Calculated properties

compound & system & functional & remark & result \\
\hline
elementary step TiBr4* + AlCl2* → AlBrCl2* + TiBr3* on the Al-terminated (110) surface of γ-TiAl & - & harmonic transition-state theory on RPBE//rev-vdW-DF2 & may include the slab's own magnetism & log10 of the backward rate constant in s⁻¹ (300 °C, per site at unit coverages) 8.0 \\
Mo(NH$_2$)I$_4$(ad) → Mo(HI)(NH)I$_3$(ad) step on the Mo/N termination of β-Mo$_2$N(001) & - & harmonic transition-state theory on r2SCAN+rVV10//rev-vdW-DF2 & the same calculation in rev-vdW-DF2 missed its lab check on barriers; the program warned about an electronic state; only an estimate, as no saddle converged & log10 of the backward rate constant in s⁻¹ (300 °C) 12.8 \\
reaction star-C4* → CCC* + C* on Ni-terminated δ-Ni2Si(100) (axes b < a < c) & star-C4: three bare carbon atoms around a fourth & harmonic transition-state theory on rev-vdW-DF2 & this method missed its lab check on barriers & log10 of the backward rate constant in s⁻¹ (300 °C, per site at unit coverages) 4.5 \\
Nb(CH$_3$)$_2$Cl(ads) → Nb(CH$_3$)Cl(ads) + CH$_3$(ads) on NbSi$_2$(10$\bar{1}$2) with Si termination & - & harmonic transition-state theory on RPBE//rev-vdW-DF2 & - & log10 of the backward rate constant in s⁻¹ (300 °C, per site at unit coverages) 2.8 \\
dissociation of adsorbed SiClI into SiI* and Cl* on Si-terminated t-MoSi$_2$(112) (tetragonal) & - & harmonic transition-state theory on rev-vdW-DF2 & this method missed its lab check on barriers; the surface itself rearranges & log10 of the backward rate constant in s⁻¹ (300 °C, per site at unit coverages) 7.1 \\
decomposition of surface-bound Al(CH$_3$)Br$_2$ to surface-bound Al(CH$_3$)Br and bromine adatom on Mo(110) & - & harmonic transition-state theory on optB88-vdW//rev-vdW-DF2 & the same calculation in rev-vdW-DF2 missed its lab check on barriers; a bond is so stretched that an adsorbate may be little more than its pieces; no saddle, as the path falls straight to the products; a reactant or product has no intact minimum; further bonds break past the saddle & log10 of the backward rate constant in s⁻¹ (300 °C, per site at unit coverages) 5.8 \\
step WBr5* + H* → WBr4* + HBr* on the Si-terminated (112) facet of the tetragonal phase of WSi2 & - & harmonic transition-state theory on optB88-vdW//rev-vdW-DF2 & the same calculation in rev-vdW-DF2 missed its lab check on barriers; the surface itself rearranges & log10 of the backward rate constant in s⁻¹ (300 °C, per site at unit coverages) 6.6 \\
SiBrI$_2$_ad → SiBrI_ad + I_ad on TiSi$_2$(021) (C49 phase, Si termination, axes b > c > a) & - & harmonic transition-state theory on optB88-vdW//rev-vdW-DF2 & the same calculation in rev-vdW-DF2 missed its lab check on barriers; the surface itself rearranges; further bonds break past the saddle & log10 of the backward rate constant in s⁻¹ (300 °C, per site at unit coverages) 6.3 \\
RhH(CO)$_4$* + O* → RhH(CO)$_3$* + CO$_2$* on Rh(111) & - & harmonic transition-state theory on rev-vdW-DF2 & this method missed its lab check on barriers; the barrier may be far too high, as the path may not begin at the reactant's lowest pose; only an estimate, as no saddle converged & log10 of the backward rate constant in s⁻¹ (300 °C, per site at unit coverages) -1.6 \\
reaction Ir(acac)(CO)2* → Ir(CH3C(O)CHC(CH2)O)(CO)2* + H* on Si-terminated IrSi(011) (axes b < a < c) & acac: acetylacetonate & harmonic transition-state theory on rev-vdW-DF2 & this method missed its lab check on barriers; a bond is so stretched that an adsorbate may be little more than its pieces & log10 of the backward rate constant in s⁻¹ (300 °C, per site at unit coverages) 5.7 \\
CH$_3$CH$_2$OH* → CH$_3$CH$_2$O* + H* on EtCp-precovered Ru(0001) (1.9 EtCp/nm²) & 1.59 nm² cell & harmonic transition-state theory on RPBE//rev-vdW-DF2 & - & log10 of the backward rate constant in s⁻¹ (300 °C, per site at unit coverages) 2.5 \\
surface dissociation step SiH$_2$CH$_2$CHCH$_2$* + * → SiHCH$_2$CHCH$_2$* + H* on Ni/Si-terminated NiSi(111) & - & harmonic transition-state theory on optB88-vdW//rev-vdW-DF2 & the same calculation in rev-vdW-DF2 missed its lab check on barriers; the surface itself rearranges; the barrier may be too low, as DFT didn't follow the whole path & log10 of the backward rate constant in s⁻¹ (300 °C, per site at unit coverages) 3.9 \\
C$_2$H$_5$(ads) → CH$_3$(ads) + CH$_2$(ads) on TaSi$_2$(10$\bar{1}$2) with Si termination & - & harmonic transition-state theory on rev-vdW-DF2 & this method missed its lab check on barriers; the surface itself rearranges & log10 of the backward rate constant in s⁻¹ (300 °C, per site at unit coverages) -3.7 \\
dissociation of adsorbed TiHF$_3$ into TiF$_3$* and H* on Al-terminated Al$_3$Ti(110) & - & harmonic transition-state theory on r2SCAN+rVV10//rev-vdW-DF2 & the same calculation in rev-vdW-DF2 missed its lab check on barriers; may include the slab's own magnetism & log10 of the backward rate constant in s⁻¹ (300 °C, per site at unit coverages) 9.1 \\
dissociation of adsorbed CH$_3$CH(O)CHN(CH$_2$)CH$_2$ into CH$_3$CHCHN(CH$_2$)CH$_2$* and O* on Si-terminated NiSi$_2$(111) & - & harmonic transition-state theory on optB88-vdW//rev-vdW-DF2 & the same calculation in rev-vdW-DF2 missed its lab check on barriers; a lower minimum than the products' lies just after the saddle & log10 of the backward rate constant in s⁻¹ (300 °C, per site at unit coverages) 4.1 \\
Si$_2$H$_6$(a) → SiH$_3$SiH$_2$(a) + H(a) on the (110) face of CsCl-prototype RuSi terminated by both Ru and Si & - & harmonic transition-state theory on optB88-vdW//rev-vdW-DF2 & the same calculation in rev-vdW-DF2 missed its lab check on barriers; a bond is so stretched that an adsorbate may be little more than its pieces; it probably has a faster way to split & log10 of the backward rate constant in s⁻¹ (300 °C, per site at unit coverages) 10.2 \\